DFT results

At the r²SCAN with half a core hole level, an O atom (neighbours Ga at 1.84 Å (which has 4 O), Ga at 1.88 Å (5 O), In at 2.18 Å (5 O)) in amorphous In-Ga-Zn-O (In:Ga:Zn = 1:2:1) (undefected host, quenched structure no. 5, broadening width 1 eV, energies corrected to reproduce the experimental peak in ZnO) (remark: not checked against measurements; a learned potential made the glass) shows a σ_peak (O K-edge absorption, 1st of 3 peaks) of 0.92 Mb, a maximum cross-section σ_max of O K-edge absorption peak 2 of 3 of 1.15 Mb and an O K-edge NEXAFS cross section at the 3rd of 3 maxima of 0.50 Mb.

At the r²SCAN with half a core hole level, an O atom (neighbours Ga at 1.89 Å (which has 4 O), Zn at 2.00 Å (4 O), In at 2.15 Å (5 O), Zn at 2.16 Å (3 O); 2.4 Å from the defect) at an O vacancy (charge 0; the missing O was bonded to 1 Ga and 3 Zn; nearest metals Zn at 1.5 Å, Ga at 2.2 Å, Zn at 2.4 Å, Zn at 2.6 Å and Ga at 3.1 Å) in amorphous In-Ga-Zn-O (In:Ga:Zn = 1:3:6) (1 eV broadening, energies calibrated against the measured ZnO peak) (remark: not checked against measurements; a learned potential made the glass; it may ionize in a larger cell) shows a σ_peak (O K-edge absorption, 1st of 3 peaks) of 1.15 Mb, a maximum cross-section σ_max of O K-edge absorption peak 2 of 3 of 1.07 Mb and an O K-edge NEXAFS cross section at the 3rd of 3 maxima of 0.63 Mb.

At the r²SCAN with half a core hole level, an O atom (neighbours Ga at 1.93 Å (which has 4 O), Ga at 1.94 Å (4 O), In at 2.33 Å (5 O), In at 2.41 Å (5 O); 2.8 Å from the defect) at an O vacancy (charge +2; the missing O was bonded to 3 Ga; nearest metals Ga at 1.7 Å, Ga at 2.3 Å, Ga at 2.3 Å, Ga at 3.4 Å and Ga at 3.6 Å) in amorphous In-Ga-Zn-O (In:Ga:Zn = 1:4:1) (1 eV broadening, energies calibrated against the measured ZnO peak) (remark: not checked against measurements; a learned potential made the glass) shows a σ_peak (O K-edge absorption, 1st of 3 peaks) of 1.27 Mb, a maximum cross-section σ_max of O K-edge absorption peak 2 of 3 of 0.81 Mb and an O K-edge NEXAFS cross section at the 3rd of 3 maxima of 0.45 Mb.

At the LAK with a full core hole on r²SCAN geometries level, an O atom (neighbours In at 2.05 Å (which has 4 O), Zn at 2.08 Å (5 O), In at 2.20 Å (6 O), In at 2.26 Å (6 O); 1.77 Å from the defect) at an O vacancy (charge +2; the missing O was bonded to 4 In; nearest metals In at 2.0 Å, In at 2.2 Å, In at 2.3 Å, In at 2.3 Å and Ga at 3.4 Å) in amorphous In-Ga-Zn-O (In:Ga:Zn = 10:1:1) (1 eV broadening, energies calibrated against the measured ZnO peak) (remark: not checked against measurements; a learned potential made the glass) shows a σ_peak (O K-edge absorption, 1st of 3 peaks) of 0.88 Mb, a maximum cross-section σ_max of O K-edge absorption peak 2 of 3 of 0.85 Mb and an O K-edge NEXAFS cross section at the 3rd of 3 maxima of 0.36 Mb.

At the LAK with a full core hole on r²SCAN geometries level, an O atom (neighbours In at 2.11 Å (which has 5 O), In at 2.11 Å (5 O), In at 2.12 Å (5 O); 2.59 Å from the defect) at an O vacancy (charge +2; the missing O was bonded to 4 In; nearest metals In at 2.3 Å, In at 2.5 Å, In at 2.6 Å, Zn at 3.2 Å and In at 3.4 Å) in amorphous In-Ga-Zn-O (In:Ga:Zn = 4:2:3) (1 eV broadening, energies calibrated against the measured ZnO peak) (remark: not checked against measurements; a learned potential made the glass) shows a σ_peak (O K-edge absorption, 1st of 3 peaks) of 1.10 Mb, a maximum cross-section σ_max of O K-edge absorption peak 2 of 3 of 0.79 Mb and an O K-edge NEXAFS cross section at the 3rd of 3 maxima of 0.66 Mb.

At the r²SCAN with half a core hole level, an O atom (neighbours Ga at 1.83 Å (which has 4 O), Zn at 1.99 Å (4 O), Zn at 2.02 Å (4 O), Zn at 2.27 Å (5 O)) in a-GaZnO (Ga:Zn = 1:5) (undefected host, quenched structure no. 6, broadening width 1 eV, energies corrected to reproduce the experimental peak in ZnO) (remark: not checked against measurements; a learned potential made the glass) shows a σ_peak (O K-edge absorption, 1st of 2 peaks) of 1.09 Mb and a maximum cross-section σ_max of O K-edge absorption peak 2 of 2 of 1.07 Mb.

According to LAK with a full core hole on r²SCAN geometries, an O atom (neighbours Zn at 1.94 Å (which has 4 O), Zn at 1.95 Å (5 O), Zn at 1.96 Å (4 O), Zn at 2.02 Å (4 O)) in amorphous In-Ga-Zn-O (In:Ga:Zn = 2:1:2) (undefected host, quenched structure no. 5, broadening width 1 eV, energies corrected to reproduce the experimental peak in ZnO) (remark: not checked against measurements; a learned potential made the glass) has a σ_peak (O K-edge absorption, 1st of 2 peaks) of 1.22 Mb and a maximum cross-section σ_max of O K-edge absorption peak 2 of 2 of 0.42 Mb.

At the r²SCAN with half a core hole level, an O atom (neighbours Ga at 1.86 Å (which has 4 O), Ga at 1.87 Å (4 O), Zn at 1.96 Å (4 O)) in a-GaZnO (Ga:Zn = 1:1) (undefected host, quenched structure no. 1, broadening width 1 eV, energies corrected to reproduce the experimental peak in ZnO) (remark: not checked against measurements; a learned potential made the glass) shows an O K-edge peak absorption cross section (single peak) of 1.33 Mb.

According to r²SCAN with a full core hole, an O atom (of a hydroxyl; neighbours Ga at 1.87 Å (which has 4 O), In at 2.16 Å (5 O); H at 1.006 Å; 1.01 Å from the defect) at interstitial H (charge +1; as a hydroxyl; nearest metals Ga at 2.5 Å, Zn at 2.6 Å, Ga at 2.7 Å, In at 2.7 Å and In at 2.8 Å) in amorphous In-Ga-Zn oxide (In:Ga:Zn = 1:1:2) (1 eV broadening, energy scale calibrated to ZnO's measured peak) (remark: not checked against measurements; a learned potential made the glass; includes a lasting rearrangement of the glass) has a σ_peak (O K-edge absorption, 1st of 2 peaks) of 0.78 Mb and a maximum cross-section σ_max of O K-edge absorption peak 2 of 2 of 1.64 Mb.

At the r²SCAN with a full core hole level, an O atom (neighbours Ga at 1.88 Å (which has 4 O), Zn at 2.06 Å (4 O), Zn at 2.12 Å (5 O), In at 2.25 Å (6 O)) in amorphous In-Ga-Zn-O (In:Ga:Zn = 5:1:3) (undefected host, quenched structure no. 6, broadening width 1 eV, energies corrected to reproduce the experimental peak in ZnO) (remark: not checked against measurements; a learned potential made the glass) shows a σ_peak (O K-edge absorption, 1st of 2 peaks) of 1.17 Mb and a maximum cross-section σ_max of O K-edge absorption peak 2 of 2 of 0.88 Mb.

According to r²SCAN with a full core hole, an O atom (neighbours Zn at 1.99 Å (which has 4 O), Zn at 2.04 Å (4 O), In at 2.11 Å (4 O), In at 2.23 Å (6 O)) in amorphous In-Ga-Zn-O (In:Ga:Zn = 2:1:1) (undefected host, quenched structure no. 8, broadening width 1 eV, energies corrected to reproduce the experimental peak in ZnO) (remark: not checked against measurements; a learned potential made the glass) has an O K-edge peak absorption cross section (single peak) of 1.41 Mb.

At the r²SCAN with half a core hole level, an O atom (neighbours Ga at 1.89 Å (which has 4 O), Ga at 1.95 Å (5 O), In at 2.11 Å (6 O)) in a-InGaO (In:Ga = 2:1) (undefected host, quenched structure no. 8, broadening width 1 eV, energies corrected to reproduce the experimental peak in ZnO) (remark: not checked against measurements; a learned potential made the glass) shows a σ_peak (O K-edge absorption, 1st of 2 peaks) of 1.30 Mb and a maximum cross-section σ_max of O K-edge absorption peak 2 of 2 of 0.44 Mb.

According to LAK with a full core hole on r²SCAN geometries, an O atom (neighbours Zn at 1.95 Å (which has 4 O), Zn at 1.96 Å (4 O), Zn at 1.96 Å (4 O), Zn at 1.99 Å (4 O)) in a-InZnO (In:Zn = 1:5) (defect-free, quenched sample 1, rearranged to a lower-energy structure, broadened by 1 eV, energy axis aligned to the experimental ZnO peak) (remark: not checked against measurements; a learned potential made the glass) has a σ_peak (O K-edge absorption, 1st of 2 peaks) of 1.10 Mb and a maximum cross-section σ_max of O K-edge absorption peak 2 of 2 of 0.42 Mb.

At the LAK with a full core hole on r²SCAN geometries level, an O atom (neighbours Zn at 1.89 Å (which has 4 O), Zn at 1.90 Å (4 O), In at 2.19 Å (5 O); 3.12 Å from the defect) at an O vacancy (charge 0; the missing O was bonded to 2 In and 2 Zn; nearest metals Zn at 1.5 Å, Zn at 1.6 Å, In at 2.3 Å, In at 2.6 Å and Zn at 2.9 Å) in a-InZnO (In:Zn = 1:2) (1 eV broadening, energies calibrated against the measured ZnO peak) (remark: not checked against measurements; a learned potential made the glass) shows a σ_peak (O K-edge absorption, 1st of 3 peaks) of 0.99 Mb, a maximum cross-section σ_max of O K-edge absorption peak 2 of 3 of 0.57 Mb and an O K-edge NEXAFS cross section at the 3rd of 3 maxima of 0.51 Mb.

According to r²SCAN with half a core hole, the mean spectrum of 8 random O atoms in amorphous In-Ga-Zn-O (In:Ga:Zn = 5:1:6) (undefected host, quenched structure no. 5, broadening width 1 eV, energies corrected to reproduce the experimental peak in ZnO) (remark: not checked against measurements; a learned potential made the glass) has a σ_peak (O K-edge absorption, 1st of 2 peaks) of 0.86 Mb and a maximum cross-section σ_max of O K-edge absorption peak 2 of 2 of 0.94 Mb.

According to r²SCAN with a full core hole, an O atom (neighbours Ga at 1.88 Å (which has 4 O), Zn at 1.97 Å (4 O), Zn at 2.02 Å (4 O), Zn at 2.42 Å (5 O)) in a-GaZnO (Ga:Zn = 1:2) (undefected host, quenched structure no. 7, broadening width 1 eV, energies corrected to reproduce the experimental peak in ZnO) (remark: not checked against measurements; a learned potential made the glass) has a σ_peak (O K-edge absorption, 1st of 4 peaks) of 1.03 Mb, a maximum cross-section σ_max of O K-edge absorption peak 2 of 4 of 0.83 Mb, an O K-edge NEXAFS cross section at the 3rd of 4 maxima of 0.67 Mb and an O K-edge NEXAFS peak height (absolute cross section, 4th of 4 peaks) of 0.45 Mb.

According to LAK with a full core hole on r²SCAN geometries, an O atom (neighbours Ga at 2.09 Å (which has 5 O), In at 2.12 Å (5 O), In at 2.13 Å (6 O), In at 2.24 Å (6 O)) in amorphous In-Ga-Zn oxide (In:Ga:Zn = 3:2:1) (defect-free, quenched sample 4, 1 eV broadening, energy scale calibrated to ZnO's measured peak) (remark: not checked against measurements; a learned potential made the glass) has a σ_peak (O K-edge absorption, 1st of 2 peaks) of 1.12 Mb and a maximum cross-section σ_max of O K-edge absorption peak 2 of 2 of 0.95 Mb.

According to r²SCAN with half a core hole, an O atom (neighbours Ga at 1.85 Å (which has 4 O), Ga at 1.95 Å (5 O), Ga at 1.96 Å (4 O)) in amorphous In-Ga-Zn-O (In:Ga:Zn = 2:3:1) (undefected host, quenched structure no. 3, broadening width 1 eV, energies corrected to reproduce the experimental peak in ZnO) (remark: not checked against measurements; a learned potential made the glass) has a σ_peak (O K-edge absorption, 1st of 4 peaks) of 1.14 Mb, a maximum cross-section σ_max of O K-edge absorption peak 2 of 4 of 0.97 Mb, an O K-edge NEXAFS cross section at the 3rd of 4 maxima of 0.94 Mb and an O K-edge NEXAFS peak height (absolute cross section, 4th of 4 peaks) of 0.45 Mb.

At the r²SCAN with a full core hole level, an O atom (of a hydroxyl; neighbours Ga at 1.84 Å (which has 4 O), Zn at 2.08 Å (4 O); H at 0.981 Å; 0.98 Å from the defect) at interstitial H (charge +1; as a hydroxyl; nearest metals Ga at 2.4 Å, Zn at 2.5 Å, Ga at 3.0 Å, Ga at 3.1 Å and Ga at 3.2 Å) in a-GaZnO (Ga:Zn = 5:1) (1 eV broadening, energies calibrated against the measured ZnO peak) (remark: not checked against measurements; a learned potential made the glass) shows a σ_peak (O K-edge absorption, 1st of 2 peaks) of 1.56 Mb and a maximum cross-section σ_max of O K-edge absorption peak 2 of 2 of 0.57 Mb.

According to LAK with a full core hole on r²SCAN geometries, an O atom (neighbours Ga at 1.92 Å (which has 4 O), Zn at 1.94 Å (4 O), Zn at 2.00 Å (4 O), Zn at 2.16 Å (4 O)) in a-GaZnO (Ga:Zn = 2:1) (undefected host, quenched structure no. 4, broadening width 1 eV, energies corrected to reproduce the experimental peak in ZnO) (remark: not checked against measurements; a learned potential made the glass) has a σ_peak (O K-edge absorption, 1st of 4 peaks) of 1.18 Mb, a maximum cross-section σ_max of O K-edge absorption peak 2 of 4 of 0.70 Mb, an O K-edge NEXAFS cross section at the 3rd of 4 maxima of 0.54 Mb and an O K-edge NEXAFS peak height (absolute cross section, 4th of 4 peaks) of 0.47 Mb.

According to LAK with a full core hole on r²SCAN geometries, an O atom (neighbours Zn at 1.91 Å (which has 3 O), In at 2.10 Å (5 O), In at 2.10 Å (4 O); 2.87 Å from the defect) at an O vacancy (charge 0; the missing O was bonded to 2 In, 1 Ga and 1 Zn; nearest metals Zn at 1.8 Å, Ga at 1.9 Å, In at 2.6 Å, In at 2.6 Å and Ga at 3.3 Å) in amorphous InGaZnO4 of low density (4.75 g/cm³) (1 eV broadening, energy scale calibrated to ZnO's measured peak) (remark: not checked against measurements; a learned potential made the glass) has a σ_peak (O K-edge absorption, 1st of 3 peaks) of 1.53 Mb, a maximum cross-section σ_max of O K-edge absorption peak 2 of 3 of 0.43 Mb and an O K-edge NEXAFS cross section at the 3rd of 3 maxima of 0.57 Mb.

At the r²SCAN with half a core hole level, an O atom (neighbours Zn at 2.00 Å (which has 4 O), Zn at 2.02 Å (4 O), Zn at 2.07 Å (4 O), In at 2.12 Å (4 O); 2.32 Å from the defect) at an O vacancy (charge +2; the missing O was bonded to 2 In and 1 Zn; nearest metals Zn at 2.1 Å, In at 2.4 Å, In at 2.8 Å, Zn at 3.1 Å and Zn at 3.1 Å) in amorphous In-Ga-Zn-O (In:Ga:Zn = 2:1:3) (1 eV broadening, energies calibrated against the measured ZnO peak) (remark: not checked against measurements; a learned potential made the glass; includes a lasting rearrangement of the glass) shows a σ_peak (O K-edge absorption, 1st of 2 peaks) of 1.19 Mb and a maximum cross-section σ_max of O K-edge absorption peak 2 of 2 of 1.24 Mb.

At the LAK with a full core hole on r²SCAN geometries level, an O atom (neighbours Zn at 2.10 Å (which has 4 O), In at 2.10 Å (5 O), In at 2.18 Å (5 O), In at 2.24 Å (6 O)) in amorphous In-Ga-Zn oxide (In:Ga:Zn = 3:1:1) (defect-free, quenched sample 5, 1 eV broadening, energy scale calibrated to ZnO's measured peak) (remark: not checked against measurements; a learned potential made the glass) shows a σ_peak (O K-edge absorption, 1st of 4 peaks) of 0.96 Mb, a maximum cross-section σ_max of O K-edge absorption peak 2 of 4 of 0.67 Mb, an O K-edge NEXAFS cross section at the 3rd of 4 maxima of 0.68 Mb and an O K-edge NEXAFS peak height (absolute cross section, 4th of 4 peaks) of 0.47 Mb.

According to r²SCAN with half a core hole, an O atom (neighbours Ga at 1.82 Å (which has 5 O), Ga at 1.89 Å (5 O), Ga at 2.04 Å (5 O)) in a-InGaO (In:Ga = 1:2) (undefected host, quenched structure no. 3, broadening width 1 eV, energies corrected to reproduce the experimental peak in ZnO) (remark: not checked against measurements; a learned potential made the glass) has a σ_peak (O K-edge absorption, 1st of 2 peaks) of 1.39 Mb and a maximum cross-section σ_max of O K-edge absorption peak 2 of 2 of 0.84 Mb.

According to r²SCAN with half a core hole, an O atom (of a hydroxyl; neighbours Zn at 1.97 Å (which has 4 O), Zn at 2.07 Å (4 O), In at 2.27 Å (5 O); H at 0.969 Å; 0.97 Å from the defect) at interstitial H (charge +1; as a hydroxyl; nearest metals Zn at 2.4 Å, Zn at 2.5 Å, Zn at 2.7 Å, In at 2.8 Å and Zn at 3.0 Å) in a-InZnO (In:Zn = 1:3) (1 eV broadening, energies calibrated against the measured ZnO peak) (remark: not checked against measurements; a learned potential made the glass) has a σ_peak (O K-edge absorption, 1st of 3 peaks) of 1.15 Mb, a maximum cross-section σ_max of O K-edge absorption peak 2 of 3 of 1.19 Mb and an O K-edge NEXAFS cross section at the 3rd of 3 maxima of 0.66 Mb.

According to r²SCAN with a full core hole, an O atom (neighbours In at 2.19 Å (which has 5 O), In at 2.25 Å (5 O), In at 2.29 Å (5 O), In at 2.32 Å (6 O); 1.68 Å from the defect) at an O vacancy (charge +2; the missing O was bonded to 4 In; nearest metals In at 2.0 Å, In at 2.3 Å, In at 2.5 Å, In at 2.6 Å and In at 3.1 Å) in amorphous In-Ga-Zn-O (In:Ga:Zn = 4:1:1) (1 eV broadening, energies calibrated against the measured ZnO peak) (remark: not checked against measurements; a learned potential made the glass; includes a lasting rearrangement of the glass) has a σ_peak (O K-edge absorption, 1st of 3 peaks) of 1.24 Mb, a maximum cross-section σ_max of O K-edge absorption peak 2 of 3 of 0.69 Mb and an O K-edge NEXAFS cross section at the 3rd of 3 maxima of 0.44 Mb.

At the r²SCAN with a full core hole level, an O atom (neighbours Ga at 1.82 Å (which has 4 O), Ga at 1.88 Å (4 O), Zn at 1.96 Å (3 O); 2.97 Å from the defect) at an O vacancy (charge 0; the missing O was bonded to 1 In and 2 Zn; nearest metals Zn at 1.8 Å, In at 1.8 Å, Zn at 1.8 Å, In at 3.4 Å and In at 3.4 Å) in amorphous In-Ga-Zn-O (In:Ga:Zn = 1:3:2) (1 eV broadening, energies calibrated against the measured ZnO peak) (remark: not checked against measurements; a learned potential made the glass) shows a σ_peak (O K-edge absorption, 1st of 2 peaks) of 1.07 Mb and a maximum cross-section σ_max of O K-edge absorption peak 2 of 2 of 1.00 Mb.

At the r²SCAN with half a core hole level, an O atom (neighbours In at 2.08 Å (which has 5 O), In at 2.11 Å (4 O), In at 2.15 Å (5 O); 2.4 Å from the defect) at an O vacancy (charge 0; the missing O was bonded to 4 In; nearest metals In at 1.7 Å, In at 2.1 Å, In at 2.2 Å, In at 2.4 Å and Ga at 3.4 Å) in amorphous In-Ga-Zn oxide (In:Ga:Zn = 3:1:2) (1 eV broadening, energy scale calibrated to ZnO's measured peak) (remark: not checked against measurements; a learned potential made the glass; includes a lasting rearrangement of the glass) shows a σ_peak (O K-edge absorption, 1st of 4 peaks) of 0.79 Mb, a maximum cross-section σ_max of O K-edge absorption peak 2 of 4 of 0.79 Mb, an O K-edge NEXAFS cross section at the 3rd of 4 maxima of 0.87 Mb and an O K-edge NEXAFS peak height (absolute cross section, 4th of 4 peaks) of 0.47 Mb.

According to LAK with a full core hole on r²SCAN geometries, an O atom (of a hydroxyl; neighbours Ga at 1.88 Å (which has 4 O), In at 2.12 Å (6 O); H at 0.994 Å; 0.99 Å from the defect) at interstitial H (charge +1; as a hydroxyl; nearest metals Ga at 2.5 Å, In at 2.7 Å, In at 2.7 Å, Ga at 2.8 Å and In at 3.1 Å) in amorphous In-Ga oxide (In:Ga = 1:1) (1 eV broadening, energy scale calibrated to ZnO's measured peak) (remark: not checked against measurements; a learned potential made the glass) has a σ_peak (O K-edge absorption, 1st of 2 peaks) of 0.93 Mb and a maximum cross-section σ_max of O K-edge absorption peak 2 of 2 of 1.42 Mb.

At the LAK with a full core hole on r²SCAN geometries level, an O atom (neighbours Zn at 1.88 Å (which has 4 O), In at 2.09 Å (5 O), In at 2.13 Å (6 O); 3.49 Å from the defect) at an O vacancy (charge +2; the missing O was bonded to 3 In; nearest metals In at 2.1 Å, In at 2.5 Å, In at 2.8 Å, Zn at 3.0 Å and Zn at 3.3 Å) in a-InZnO (In:Zn = 2:1) (1 eV broadening, energies calibrated against the measured ZnO peak) (remark: not checked against measurements; a learned potential made the glass; includes a lasting rearrangement of the glass) shows a σ_peak (O K-edge absorption, 1st of 4 peaks) of 0.87 Mb, a maximum cross-section σ_max of O K-edge absorption peak 2 of 4 of 0.76 Mb, an O K-edge NEXAFS cross section at the 3rd of 4 maxima of 0.44 Mb and an O K-edge NEXAFS peak height (absolute cross section, 4th of 4 peaks) of 0.47 Mb.

At the r²SCAN with half a core hole level, an O atom (neighbours Ga at 1.82 Å (which has 5 O), Ga at 1.89 Å (5 O), Ga at 1.92 Å (5 O)) in amorphous In-Ga oxide (In:Ga = 1:5) (defect-free, quenched sample 7, 1 eV broadening, energy scale calibrated to ZnO's measured peak) (remark: not checked against measurements; a learned potential made the glass) shows a σ_peak (O K-edge absorption, 1st of 3 peaks) of 0.82 Mb, a maximum cross-section σ_max of O K-edge absorption peak 2 of 3 of 0.90 Mb and an O K-edge NEXAFS cross section at the 3rd of 3 maxima of 0.99 Mb.